C₃HfNb₃Si in #160 | HSE06 hybrid DFT | atomic volume 12.9 Å^3/atom
Co₂MoPt₃ in #187 | GGA-PBEsol | formation energy per atom -0.05 eV/atom